First-principles data

Crystal; Symmetry; measured; Theory; Remark; Result
MnP-type zirconium monotelluride; -; -; r²SCAN; -; "shear modulus 50 GPa; Young's modulus 126 GPa"
orthorhombic MnY2BaO5; Pnma, No. 62; -; r2SCAN+U; -; "density 5.86 g/cm³; energy above competing phases 8 meV/atom"
rhombohedral HfTmN2 (10-17) surface; R-3m, No. 166; -; GGA-PBEsol; -; surface energy 2.0 J/m2
rhombohedral Ti7Sr8SiO24; R-3, No. 148; -; r²SCAN; -; volume 12 Å³/atom
trigonal AlGaAs2O8; P-31m, No. 162; -; r2SCAN+rVV10; -; electron effective mass 0.30 m_e
tetragonal RhNi2Y3Sb3; I-4m2, No. 119; -; r²SCAN; -; "density 7.19 g/cm³; energy above competing phases 28 meV/atom; cohesive energy 4.86 eV/atom; states at Fermi level 0.49 per eV per atom"
orthorhombic Ga13Co3Rb2; Pmma, No. 51; -; r2SCAN+rVV10; -; "density 6.25 g/cm³; energy above competing phases 49 meV/atom; cohesive energy 3.28 eV/atom; states at Fermi level 0.28 per eV per atom"
tetragonal Cu2AgSbSe4 (1 0 2) surface; I-42m, No. 121; -; r²SCAN; -; surface energy 0.3 J/m2
orthorhombic AlCd2NaO4; Pmn21, No. 31; -; r²SCAN; -; volume 14 Å³/atom
orthorhombic Pt2OsSb2As2Te2; Pca21, No. 29; -; r2SCAN+rVV10; -; volume 21 Å³/atom
tetragonal Hf3Ba3KO8F3 (0 0 1) surface; P4/nmm, No. 129; -; r2SCAN+rVV10; -; ionization potential 4.1 eV
triclinic Hf7GaGe15AsO48; P1, No. 1; -; r²SCAN; -; "density 5.47 g/cm³; energy above competing phases 99 meV/atom; cohesive energy 5.67 eV/atom"
tetragonal GaInCaO4; P4122, No. 91; -; r²SCAN; -; formation energy -2.3 eV/atom
hexagonal Be3Cu2Ni4Si3; P63/mmc, No. 194; -; r²SCAN; -; magnetic moment 0.0 μB/atom
triclinic TcHfY6Si8O28 (0 0 1) surface; P1, No. 1; -; r²SCAN; may be polar; surface energy 1.1 J/m2
triclinic Pd6P5S7; P1, No. 1; -; r²SCAN; -; volume 19 Å³/atom
Ir2SnSb2; P63/mmc; -; r²SCAN; -; magnetic moment 0.0 μB/atom
tetragonal Pa3Ho3Ce2O16; P-4m2, No. 115; -; HSE06; -; volume 13 Å³/atom
trigonal W2Ta (01-11) surface; P-3m1, No. 164; -; r²SCAN; -; surface energy 3.2 J/m2
rhombohedral Zn3Cd12LiHTe15; R3m, No. 160; -; HSEsol; -; volume 32 Å³/atom
LuTe2; P-3m1; -; vdW-DF-cx; -; "density 7.65 g/cm³; energy above competing phases 172 meV/atom; states at Fermi level 0.71 per eV per atom"
chalcopyrite magnesium germanium phosphide; -; -; r²SCAN; -; volume 22 Å³/atom
trigonal zinc tantalate; P-31m, No. 162; ZnTa2O6 (Pbcn): band gap 4.36 eV; r²SCAN; -; calculated least direct gap 3.91 eV
orthorhombic InSr7; Cmcm, No. 63; -; r²SCAN; -; bulk modulus 14 GPa